Relaxed structures from a DFT study of interstitial O near the interface of GeO2 on Ge(001)

They can include metastable forms and reference structures, such as a clean host or a free molecule. Learned potentials proposed many of the starting structures, and made any amorphous part.

A periodic cell (Ge124H6O64, charge -2), relaxed in HSE06:
194
Lattice="11.3532 0 0 0 11.3532 0 0.4811 -0.3806 28.5721" pbc="T T T"
H 4.331 9.312 0.052
O 4.995 4.858 0.163
O 5.938 0.302 0.452
O 8.602 8.26 0.796
O 3.154 2.815 0.873
H 11.162 5.401 0.997
Ge 7.205 1.276 1.228
Ge 2.036 7.409 1.235
Ge 9.802 9.462 1.354
Ge 1.952 1.647 1.474
Ge 4.278 4.02 1.539
Ge 10.174 4.348 1.502
Ge 3.846 9.166 1.48
Ge 7.434 7.129 1.566
Ge 0.203 8.341 2.667
Ge 3.02 11.154 2.72
Ge 8.604 11.177 2.658
Ge 0.155 2.748 2.767
Ge 5.905 2.706 2.782
Ge 2.929 5.629 2.753
Ge 5.726 8.341 2.833
Ge 8.697 5.587 2.966
Ge 10.056 1.253 4.103
Ge 4.466 1.225 4.162
Ge 1.529 4.191 4.204
Ge 1.507 9.841 4.161
Ge 7.171 9.839 4.169
Ge 7.242 4.124 4.269
Ge 4.39 6.9 4.273
Ge 10.178 7.005 4.257
Ge 2.995 2.702 5.539
Ge 8.683 2.675 5.606
Ge 2.948 8.399 5.596
Ge 8.649 8.427 5.575
Ge 11.446 11.229 5.597
Ge 5.797 5.504 5.692
Ge 0.16 5.558 5.698
Ge 5.828 11.226 5.668
Ge 1.543 1.31 6.991
Ge 7.239 6.988 7.027
Ge 4.375 9.8 7.044
Ge 10.037 9.825 7.045
Ge 7.255 1.291 7.065
Ge 4.369 4.08 7.069
Ge 10.067 4.114 7.059
Ge 1.573 6.986 7.082
Ge 2.948 11.238 8.433
Ge 0.142 2.707 8.472
Ge 5.811 2.689 8.478
Ge 2.971 5.534 8.489
Ge 8.635 5.554 8.454
Ge 5.804 8.386 8.471
Ge 11.458 8.392 8.457
Ge 8.646 11.227 8.499
Ge 4.368 1.281 9.885
Ge 10.071 1.294 9.912
Ge 1.537 4.13 9.925
Ge 7.213 4.143 9.883
Ge 4.391 6.958 9.908
Ge 10.042 6.973 9.893
Ge 1.534 9.812 9.858
Ge 7.216 9.808 9.916
Ge 5.76 -0.138 11.317
Ge 11.49 -0.15 11.307
Ge 2.972 2.701 11.331
Ge 8.636 2.74 11.301
Ge 5.796 5.532 11.334
Ge 11.456 5.565 11.327
Ge 2.936 8.389 11.29
Ge 8.624 8.375 11.339
Ge 1.575 1.237 12.734
Ge 7.16 1.348 12.692
Ge 4.337 9.788 12.741
Ge 10.077 9.79 12.741
Ge 4.363 4.143 12.782
Ge 10.041 4.149 12.756
Ge 7.194 6.946 12.77
Ge 1.506 7.008 12.754
Ge 8.634 -0.063 14.017
Ge 11.496 2.673 14.082
Ge 5.778 2.733 14.219
Ge 2.929 5.595 14.172
Ge 8.624 5.564 14.213
Ge 5.709 8.345 14.162
Ge 2.926 11.149 14.226
Ge 11.507 8.435 14.254
Ge 7.211 9.839 15.366
Ge 10.124 1.213 15.474
Ge 1.521 4.103 15.513
Ge 4.374 1.222 15.597
Ge 10.064 6.983 15.643
Ge 7.184 4.175 15.673
Ge 4.268 7.007 15.716
Ge 1.458 9.902 15.811
Ge 8.896 2.838 16.781
Ge 8.359 8.307 16.847
Ge 5.901 -0.179 16.872
Ge 3.18 2.932 16.904
Ge 11.252 5.259 16.918
Ge 10.673 10.64 16.901
Ge 5.566 5.431 17.094
Ge 2.9 8.446 17.24
O 4.527 3.992 17.277
O 9.943 4.148 17.306
H 6.803 0.706 17.73
O 7.163 7.267 17.682
O 8.446 2.099 18.334
H 0.514 5.577 18.262
O 8.807 9.31 18.26
Ge 4.636 9.758 18.381
O 10.95 0.193 18.46
O 2.477 2.523 18.476
O 2.078 7.383 18.483
O 5.537 5.902 18.864
O 3.961 11.09 19.328
Ge 6.516 7.304 19.446
O 10.703 7.51 19.367
O 5.547 8.755 19.516
O 7.117 4.114 19.62
Ge 9.328 8.549 19.742
O 1.24 9.668 19.67
Ge 8.433 2.988 19.831
Ge 1.01 7.945 19.755
Ge 11.29 10.798 19.975
Ge 2.805 3.063 20.105
O 9.994 3.708 20.074
O 4.048 4.256 20.165
O 8.023 7.593 20.347
Ge 5.705 4.634 20.573
O 1.398 3.871 20.728
O 9.961 9.873 20.689
Ge 4.079 0.266 20.971
O 0.52 0.639 21.07
O 3.132 1.706 21.133
O 8.13 1.942 21.191
O 6 6.265 21.229
O 5.735 0.661 21.36
Ge 11.142 3.808 21.363
O 1.289 7.46 21.407
O 5.918 3.579 21.999
O 3.524 10.38 22.038
Ge 6.61 2 22.057
O 10.87 5.337 22.114
O 5.619 8.503 22.351
O 10.848 2.635 22.615
Ge 11.533 1.04 22.725
Ge 0.4 6.697 22.715
Ge 6.038 6.932 23.09
Ge 4.476 9.495 23.209
O 10.451 -0.148 23.345
O 7.703 6.286 23.377
O 10.389 7.534 23.472
O 4.495 6.042 23.55
O 6.915 1.655 23.732
O 1.574 1.085 23.761
O 3.619 3.024 23.803
H 3.846 3.96 23.85
O 1.632 6.315 23.886
O 3.239 8.618 24.078
O 5.128 10.73 24.268
Ge 9.133 6.647 24.357
Ge 3.213 6.908 24.406
O 8.007 10.488 24.43
Ge 6.622 0.182 24.588
Ge 2.252 2.414 24.663
O 5.905 7.845 24.734
Ge 9.604 -0.262 24.867
O 1.029 3.629 24.883
O 9.995 5.24 25
H 9.57 1.055 25.618
O 8.561 7.528 25.765
O 10.281 9.789 25.8
Ge 11.203 4.377 25.907
O 3.138 6.596 26.149
Ge 6.874 7.824 26.14
O 2.856 1.726 26.152
O 6.501 0.662 26.271
O 1.577 10.474 26.354
O 10.38 3.067 26.752
O 0.656 7.872 26.845
Ge 11.566 9.541 26.912
Ge 2.647 0.281 27.073
O 6.294 6.494 27.118
O 6.624 9.277 27.1
O 0.763 5.223 27.153
Ge 1.808 6.639 27.31
O 4.16 10.845 27.447
Ge 5.911 10.844 27.406
O 8.079 4.307 27.661
Ge 9.355 3.217 28.173
Ge 6.91 5.429 28.341
O 1.778 0.67 28.537
O 8.643 1.633 28.506
O 10.992 9.899 28.529

A periodic cell (Ge124H6O64, charge -2), relaxed in HSE06:
194
Lattice="11.3532 0 0 0 11.3532 0 0.4811 -0.3806 28.5721" pbc="T T T"
H 4.318 9.281 0.062
O 4.974 4.88 0.173
O 5.971 0.302 0.506
O 8.574 8.288 0.817
O 3.135 2.845 0.879
H 11.149 5.435 1.025
Ge 7.22 1.296 1.272
Ge 2.03 7.402 1.281
Ge 9.775 9.502 1.332
Ge 1.937 1.669 1.469
Ge 4.268 4.038 1.548
Ge 10.164 4.373 1.513
Ge 3.832 9.169 1.49
Ge 7.414 7.146 1.571
Ge 0.192 8.381 2.649
Ge 3.016 11.178 2.709
Ge 8.614 11.2 2.687
Ge 5.901 2.735 2.789
Ge 0.152 2.776 2.772
Ge 2.935 5.643 2.784
Ge 5.72 8.365 2.842
Ge 8.688 5.615 2.97
Ge 10.062 1.285 4.115
Ge 4.459 1.253 4.155
Ge 1.525 4.214 4.213
Ge 10.17 7.047 4.241
Ge 1.498 9.875 4.151
Ge 7.166 9.866 4.174
Ge 7.236 4.158 4.273
Ge 4.392 6.929 4.288
Ge 2.998 2.732 5.537
Ge 8.684 2.714 5.604
Ge 2.945 8.439 5.588
Ge 8.651 8.461 5.571
Ge 0.103 11.265 5.6
Ge 5.804 5.541 5.7
Ge 0.158 5.605 5.684
Ge 5.827 11.265 5.662
Ge 1.552 1.347 6.988
Ge 10.069 4.162 7.045
Ge 7.247 7.03 7.022
Ge 4.375 9.842 7.032
Ge 10.046 9.858 7.037
Ge 7.257 1.331 7.056
Ge 4.373 4.114 7.062
Ge 1.574 7.026 7.071
Ge 2.96 -0.071 8.426
Ge 8.644 5.602 8.443
Ge 8.655 -0.085 8.479
Ge 5.823 2.737 8.471
Ge 0.152 2.756 8.45
Ge 2.981 5.581 8.471
Ge 5.812 8.436 8.453
Ge 11.473 8.437 8.454
Ge 4.38 1.33 9.871
Ge 10.082 1.34 9.878
Ge 1.548 4.179 9.899
Ge 7.222 4.2 9.87
Ge 4.402 7.009 9.882
Ge 10.047 7.023 9.879
Ge 1.558 9.856 9.854
Ge 7.225 9.859 9.896
Ge 5.787 -0.077 11.297
Ge 11.5 -0.097 11.275
Ge 2.991 2.764 11.306
Ge 8.655 2.786 11.264
Ge 5.809 5.603 11.313
Ge 11.476 5.623 11.293
Ge 2.974 8.443 11.284
Ge 8.632 8.432 11.326
Ge 1.591 1.286 12.689
Ge 7.183 1.414 12.666
Ge 4.379 4.212 12.75
Ge 10.062 4.195 12.702
Ge 1.523 7.064 12.715
Ge 4.413 9.826 12.731
Ge 10.094 9.855 12.715
Ge 7.201 7.013 12.76
Ge 8.621 -0.025 13.993
Ge 11.544 2.757 14.03
Ge 8.64 5.601 14.145
Ge 2.935 5.655 14.134
Ge 3.005 -0.117 14.15
Ge 5.802 2.81 14.179
Ge 5.785 8.429 14.22
Ge 11.501 8.466 14.205
Ge 10.036 1.404 15.362
Ge 1.541 4.169 15.499
Ge 7.301 9.918 15.46
Ge 4.389 1.325 15.554
Ge 7.175 4.281 15.625
Ge 10.043 7.019 15.557
Ge 4.259 7.068 15.67
Ge 1.606 9.874 15.653
Ge 11.198 -0.195 16.727
Ge 5.891 -0.066 16.834
Ge 8.867 2.982 16.782
Ge 3.2 3.007 16.906
Ge 11.259 5.349 16.85
Ge 8.718 8.566 16.888
O 10.291 9.685 16.859
Ge 5.547 5.513 17.032
O 4.557 4.054 17.25
O 9.979 4.226 17.311
O 7.082 7.561 17.278
Ge 2.908 8.467 17.253
H 6.732 0.822 17.751
H 0.556 5.71 18.164
O 8.433 2.195 18.305
Ge 4.594 9.881 18.307
O 11.283 0.504 18.356
O 2.554 2.572 18.486
O 2.104 7.439 18.516
O 5.624 6.042 18.75
Ge 6.569 7.506 18.973
Ge 9.306 8.483 19.227
O 3.875 -0.225 19.312
O 10.728 7.44 19.443
O 5.572 8.883 19.378
O 1.175 9.7 19.603
O 7.118 4.106 19.802
Ge 0.996 7.979 19.786
Ge 11.236 10.862 19.785
Ge 8.456 2.993 19.861
O 7.966 7.627 20.023
Ge 2.881 3.056 20.139
O 10.03 3.69 20.072
O 9.742 9.995 20.07
O 4.202 4.171 20.214
O 1.461 3.881 20.719
Ge 5.781 4.474 20.907
Ge 4.062 0.216 20.978
O 0.373 0.587 21.038
O 3.124 1.664 21.149
O 8.194 1.804 21.109
O 5.756 0.503 21.311
Ge 11.197 3.823 21.348
O 1.29 7.543 21.457
O 5.964 6.038 21.563
O 3.5 10.321 22.027
Ge 6.725 1.744 22.052
O 10.917 5.349 22.093
O 5.962 3.283 22.187
O 5.538 8.374 22.371
O 10.864 2.655 22.595
Ge 11.386 0.999 22.683
Ge 0.392 6.724 22.735
Ge 6.003 6.841 23.202
Ge 4.443 9.42 23.204
O 10.204 -0.115 23.262
O 7.699 6.246 23.544
O 10.371 7.525 23.504
O 7.16 1.34 23.679
O 3.475 2.918 23.724
O 1.395 0.962 23.775
O 4.468 5.988 23.796
H 3.778 3.807 23.945
O 1.587 6.317 23.941
O 3.199 8.603 24.12
O 5.112 10.685 24.229
Ge 9.146 6.649 24.443
Ge 3.157 6.904 24.499
Ge 6.653 -0.013 24.626
Ge 2.151 2.281 24.632
O 8.007 10.238 24.625
O 5.938 7.9 24.772
O 1.006 3.555 24.913
Ge 9.594 10.966 24.878
O 10.035 5.248 25.065
O 10.522 9.694 25.611
H 9.559 0.879 25.712
Ge 11.213 4.333 25.944
O 8.604 7.535 25.87
O 2.81 1.581 26.091
Ge 6.901 7.836 26.177
O 6.493 0.597 26.265
O 3.06 6.685 26.254
O 1.713 10.231 26.532
O 10.359 3.032 26.775
Ge 11.561 9.467 26.956
Ge 2.652 0.208 27.118
O 6.29 6.481 27.11
O 0.493 7.771 27.131
O 0.805 5.124 27.203
O 6.615 9.248 27.197
Ge 1.756 6.592 27.417
Ge 5.934 10.833 27.468
O 4.192 10.894 27.579
O 8.062 4.298 27.69
Ge 9.348 3.219 28.193
Ge 6.898 5.436 28.346
O 1.749 0.695 28.536
O 8.643 1.638 28.538
O 10.812 9.981 28.46

A periodic cell (Ge124H6O64, charge +1, net moment 1 μB), relaxed in HSE06:
194
Lattice="11.3532 0 0 0 11.3532 0 0.4811 -0.3806 28.5721" pbc="T T T"
O 4.999 4.835 0.146
H 4.322 9.298 0.059
O 5.823 0.498 0.562
O 8.58 8.246 0.818
O 3.154 2.818 0.868
H 11.171 5.413 1.015
Ge 7.201 1.338 1.297
Ge 2.023 7.413 1.275
Ge 9.765 9.48 1.324
Ge 1.96 1.642 1.459
Ge 4.275 4.02 1.528
Ge 10.185 4.354 1.509
Ge 3.849 9.157 1.488
Ge 7.446 7.112 1.627
Ge 0.197 8.38 2.661
Ge 3.045 11.162 2.718
Ge 8.601 11.188 2.668
Ge 0.166 2.746 2.762
Ge 5.911 2.758 2.831
Ge 2.934 5.632 2.761
Ge 5.731 8.346 2.852
Ge 8.736 5.586 3.001
Ge 10.071 1.253 4.094
Ge 4.487 1.235 4.157
Ge 1.546 4.185 4.192
Ge 7.182 9.847 4.167
Ge 1.519 9.86 4.15
Ge 7.268 4.15 4.295
Ge 4.4 6.899 4.275
Ge 10.21 7.027 4.251
Ge 3.021 2.71 5.538
Ge 8.711 2.678 5.608
Ge 2.962 8.411 5.588
Ge 8.676 8.44 5.57
Ge 0.113 11.239 5.597
Ge 5.824 5.528 5.702
Ge 0.197 5.574 5.69
Ge 5.851 11.237 5.671
Ge 1.572 1.315 6.966
Ge 10.108 4.122 7.032
Ge 7.275 7.008 7.006
Ge 4.401 9.805 7.024
Ge 10.068 9.826 7.037
Ge 7.289 1.293 7.055
Ge 4.413 4.082 7.05
Ge 1.61 6.99 7.071
Ge 2.979 -0.103 8.414
Ge 0.188 2.711 8.45
Ge 8.674 5.566 8.42
Ge 5.851 2.693 8.475
Ge 3.033 5.546 8.468
Ge 0.147 8.397 8.457
Ge 5.848 8.401 8.453
Ge 8.682 11.23 8.497
Ge 7.269 4.158 9.841
Ge 1.591 9.819 9.838
Ge 4.4 1.282 9.861
Ge 10.128 1.292 9.88
Ge 1.615 4.12 9.867
Ge 4.455 6.968 9.877
Ge 10.078 6.964 9.861
Ge 7.243 9.819 9.899
Ge 8.706 2.758 11.249
Ge 0.192 5.554 11.246
Ge 0.196 -0.147 11.293
Ge 5.783 -0.131 11.311
Ge 3.026 2.708 11.327
Ge 5.854 5.533 11.305
Ge 3.029 8.421 11.266
Ge 8.663 8.378 11.312
Ge 7.192 1.397 12.603
Ge 1.596 6.998 12.635
Ge 1.641 1.226 12.723
Ge 10.183 4.119 12.666
Ge 7.241 6.949 12.728
Ge 10.13 9.785 12.697
Ge 4.429 4.152 12.757
Ge 4.398 9.795 12.785
Ge 8.613 -0.058 13.9
Ge 8.785 5.567 14.039
Ge 11.585 2.653 14.094
Ge 2.959 5.602 14.106
Ge 0.239 8.361 14.144
Ge 5.83 2.717 14.197
Ge 5.786 8.325 14.196
Ge 2.998 -0.152 14.283
Ge 7.3 9.848 15.338
Ge 10.08 1.192 15.372
Ge 7.463 4.1 15.442
Ge 1.631 4.109 15.493
Ge 10.175 6.924 15.539
Ge 4.5 1.22 15.677
Ge 4.17 7.08 15.663
Ge 1.544 9.771 15.738
O 6.996 5.392 16.578
Ge 9.154 8.897 16.572
Ge 10.88 10.732 16.734
Ge 8.999 2.814 16.799
Ge 3.325 3.006 16.924
Ge 11.349 5.237 16.897
Ge 6.009 11.099 16.949
Ge 5.387 5.669 17.187
O 10.192 3.985 17.311
O 4.687 4.061 17.343
Ge 2.896 8.439 17.349
H 6.904 0.62 17.828
O 8.35 8.704 18.147
H 0.577 5.637 18.231
O 10.823 0.172 18.332
O 8.344 2.248 18.339
O 2.524 2.602 18.44
Ge 4.646 9.776 18.494
O 2.018 7.411 18.568
O 5.599 6.508 18.706
O 3.896 -0.179 19.274
O 10.593 7.466 19.389
O 1.047 9.683 19.632
O 6.901 4.184 19.721
Ge 9.127 8.404 19.675
Ge 8.296 3.122 19.846
Ge 0.884 7.96 19.802
O 5.467 8.961 19.846
Ge 11.072 10.789 19.887
Ge 2.717 3.096 20.102
O 9.802 3.935 20.112
Ge 6.18 7.392 20.099
O 3.997 4.279 20.207
O 9.662 9.891 20.431
O 7.878 7.553 20.52
O 1.264 3.903 20.593
Ge 5.592 4.523 20.843
Ge 3.998 0.308 20.939
O 11.606 0.656 20.97
O 2.988 1.709 21.109
O 8.055 1.998 21.152
O 5.651 0.706 21.331
Ge 11.042 3.893 21.33
O 5.724 6.206 21.349
O 1.19 7.557 21.467
O 3.499 10.331 21.934
Ge 6.604 1.929 22.114
O 5.857 3.503 22.224
O 10.859 5.39 22.157
O 10.747 2.692 22.544
O 5.644 8.448 22.544
Ge 11.319 1.056 22.643
Ge 11.723 6.738 22.791
O 10.164 -0.071 23.243
Ge 4.414 9.545 23.189
O 10.373 7.558 23.585
O 1.363 1.004 23.683
O 7.026 1.528 23.737
O 3.43 2.919 23.697
O 7.655 6.379 23.654
Ge 6.052 7.113 23.65
O 4.583 6.14 23.928
O 1.642 6.326 23.912
H 3.918 3.637 24.11
O 3.215 8.66 24.089
O 5.061 10.831 24.17
Ge 3.146 6.979 24.542
Ge 6.596 0.115 24.646
Ge 2.11 2.275 24.617
Ge 9.172 6.703 24.561
O 7.949 10.372 24.593
Ge 9.556 -0.297 24.87
O 0.953 3.548 24.877
O 10.006 5.258 25.099
O 5.982 8.16 25.08
O 10.439 9.764 25.618
H 9.545 0.983 25.681
Ge 11.204 4.324 25.959
O 8.658 7.596 25.983
O 2.764 1.567 26.07
O 6.44 0.667 26.296
O 3.051 6.751 26.275
Ge 7.012 7.972 26.449
O 1.668 10.236 26.477
O 10.36 3.023 26.783
Ge 11.519 9.475 26.922
O 11.804 7.768 27.012
Ge 2.639 0.177 27.089
O 0.824 5.126 27.183
O 6.342 6.58 27.254
Ge 1.718 6.627 27.419
O 6.814 9.405 27.425
O 4.18 10.805 27.473
Ge 5.92 10.918 27.529
O 8.092 4.332 27.672
Ge 9.344 3.218 28.199
Ge 6.926 5.415 28.411
O 1.777 0.643 28.535
O 8.615 1.649 28.541
O 10.821 9.949 28.459

A periodic cell (Ge124H6O63), relaxed in r2SCAN:
193
Lattice="11.3532 0 0 0 11.3532 0 0.4811 -0.3806 28.5721" pbc="T T T"
O 4.989 4.823 0.121
H 4.351 9.255 0.064
O 5.777 0.549 0.591
O 3.153 2.807 0.829
O 8.567 8.21 0.798
H 11.14 5.402 1.019
Ge 7.202 1.344 1.318
Ge 2.019 7.411 1.283
Ge 9.75 9.453 1.322
Ge 1.961 1.629 1.448
Ge 4.27 4.01 1.521
Ge 10.175 4.334 1.53
Ge 3.856 9.142 1.488
Ge 7.442 7.09 1.665
Ge 0.188 8.375 2.662
Ge 3.049 11.155 2.706
Ge 8.592 11.166 2.663
Ge 0.173 2.729 2.764
Ge 5.909 2.768 2.836
Ge 2.932 5.613 2.756
Ge 5.726 8.333 2.866
Ge 8.737 5.572 3.027
Ge 10.066 1.241 4.096
Ge 4.484 1.232 4.163
Ge 1.544 4.174 4.205
Ge 7.179 9.832 4.186
Ge 1.521 9.858 4.152
Ge 7.257 4.146 4.321
Ge 4.389 6.885 4.285
Ge 10.21 7.02 4.272
Ge 3.017 2.699 5.542
Ge 8.704 2.667 5.609
Ge 2.956 8.401 5.588
Ge 8.672 8.427 5.583
Ge 0.114 11.235 5.594
Ge 5.81 5.522 5.717
Ge 0.194 5.561 5.697
Ge 5.846 11.233 5.671
Ge 1.57 1.308 6.984
Ge 10.098 4.112 7.045
Ge 7.265 6.993 7.032
Ge 4.395 9.797 7.031
Ge 10.073 9.821 7.043
Ge 7.285 1.286 7.067
Ge 4.396 4.077 7.071
Ge 1.603 6.984 7.082
Ge 8.664 5.545 8.437
Ge 2.976 11.235 8.419
Ge 0.18 2.709 8.455
Ge 5.848 2.691 8.473
Ge 3.011 5.543 8.483
Ge 0.145 8.393 8.457
Ge 5.835 8.394 8.458
Ge 8.686 11.224 8.49
Ge 4.402 1.278 9.86
Ge 10.126 1.285 9.889
Ge 1.579 4.129 9.897
Ge 7.26 4.133 9.876
Ge 4.438 6.963 9.895
Ge 10.067 6.967 9.865
Ge 1.586 9.809 9.858
Ge 7.252 9.808 9.894
Ge 5.809 -0.132 11.281
Ge 3.018 2.704 11.303
Ge 8.698 2.717 11.277
Ge 5.844 5.534 11.309
Ge 11.497 5.569 11.275
Ge 3.012 8.409 11.29
Ge 8.659 8.373 11.314
Ge 11.539 11.2 11.298
Ge 1.632 1.238 12.713
Ge 7.229 1.31 12.658
Ge 4.423 4.131 12.743
Ge 10.111 4.139 12.699
Ge 1.556 7.003 12.681
Ge 7.229 6.953 12.744
Ge 4.434 9.813 12.748
Ge 10.126 9.774 12.716
Ge 8.636 -0.147 14.015
Ge 11.576 2.698 14.049
Ge 8.678 5.544 14.121
Ge 2.948 5.578 14.083
Ge 3.061 -0.123 14.214
Ge 5.864 2.708 14.154
Ge 5.786 8.354 14.188
Ge 11.553 8.392 14.194
Ge 10.045 1.319 15.345
Ge 1.612 4.108 15.498
Ge 10.125 6.894 15.548
Ge 7.285 9.785 15.497
Ge 4.511 1.279 15.645
Ge 7.249 4.17 15.572
Ge 4.227 7.014 15.612
Ge 1.649 9.813 15.661
Ge 11.255 11.129 16.717
Ge 8.928 2.897 16.803
Ge 3.328 3.043 16.918
Ge 11.335 5.248 16.888
Ge 5.614 5.473 16.855
Ge 8.925 8.566 16.855
Ge 5.95 -0.203 16.95
O 10.334 9.658 17.058
Ge 2.902 8.387 17.278
O 10.099 4.073 17.368
O 4.499 4.253 17.524
H 6.836 0.623 17.88
O 6.37 6.499 18.119
H 0.584 5.652 18.211
O 11.268 0.516 18.327
O 8.463 2.122 18.336
O 2.543 2.467 18.392
Ge 4.595 9.74 18.398
O 2.046 7.419 18.562
Ge 9.165 8.4 19.274
O 3.85 11.092 19.264
O 6.726 3.891 19.533
O 10.636 7.414 19.461
O 5.408 8.744 19.63
Ge 6.304 7.245 19.715
O 1.064 9.713 19.651
Ge 11.087 10.853 19.739
Ge 8.227 2.996 19.827
Ge 0.908 7.984 19.8
O 9.572 9.991 19.978
Ge 2.584 2.971 20.063
O 9.595 3.999 20.204
O 3.828 4.177 20.299
O 7.922 7.636 20.254
O 1.088 3.771 20.433
Ge 5.499 4.4 20.698
Ge 3.904 0.236 20.926
O 5.665 6.13 20.911
O 11.454 0.645 20.977
O 2.807 1.577 21.086
O 8 1.88 21.149
O 5.543 0.705 21.317
Ge 10.939 3.872 21.314
O 1.262 7.555 21.466
O 3.456 10.226 21.907
Ge 6.534 1.9 22.106
O 10.881 5.383 22.141
O 5.871 3.525 22.169
Ge 11.189 1.035 22.641
O 10.673 2.7 22.573
O 5.659 8.411 22.579
Ge 0.418 6.72 22.767
O 9.99 -0.049 23.247
Ge 4.391 9.493 23.18
O 3.367 2.786 23.603
O 10.447 7.555 23.611
O 1.23 0.926 23.701
O 6.949 1.511 23.739
O 7.693 6.432 23.691
Ge 6.099 7.179 23.776
O 1.689 6.243 23.883
H 3.871 3.506 24.002
O 4.658 6.138 23.956
O 3.202 8.62 24.114
O 4.994 10.82 24.148
Ge 3.168 6.927 24.546
Ge 2.054 2.192 24.584
Ge 9.232 6.724 24.595
Ge 6.529 0.091 24.656
O 7.886 10.339 24.654
Ge 9.492 -0.298 24.909
O 0.963 3.523 24.87
O 10.011 5.239 25.113
O 6.006 8.227 25.189
O 10.463 9.772 25.567
H 9.48 0.96 25.751
O 2.762 1.489 26.021
Ge 11.217 4.297 25.967
O 8.725 7.629 26.023
O 6.382 0.675 26.301
O 3.069 6.697 26.281
Ge 7.084 8.007 26.533
O 1.692 10.147 26.5
O 10.362 2.992 26.785
O 11.777 7.704 26.92
Ge 11.505 9.424 26.896
Ge 2.633 0.128 27.088
O 0.845 5.082 27.198
O 6.389 6.598 27.29
Ge 1.716 6.608 27.419
O 6.899 9.448 27.51
O 4.177 10.756 27.488
Ge 5.918 10.925 27.564
O 8.101 4.328 27.662
Ge 9.346 3.205 28.211
Ge 6.939 5.398 28.446
O 10.79 9.902 28.427
O 1.759 0.636 28.517
O 8.598 1.629 28.522
